DFT results

Crystal, Space group, Functional, Fermi-level spin polarization magnitude [%]
Np2Cu4As5, I4/mmm, r2SCAN, 33